Calculated properties

Formula  Space group  Method  Volume [Å³ per atom]
tetragonal LiZnAsO<sub>4</sub>  No. 82  r²SCAN  12.8
monoclinic Zn<sub>3</sub>AsTe<sub>2</sub>  No. 9  r²SCAN  26.1
Co5Ga2As2  R-3m  r²SCAN  14.6
Mn3Ga  I4/mmm  r²SCAN  14.4
hexagonal Ta<sub>2</sub>V<sub>3</sub>Si  No. 194  r²SCAN  14.6
ZrGe  Fm-3m  r²SCAN  20.5
monoclinic Zr<sub>5</sub>Mo<sub>11</sub>TcSbO<sub>48</sub>  No. 8  r2SCAN+rVV10  15.2
Al3V3O8  R3m  r²SCAN  9.7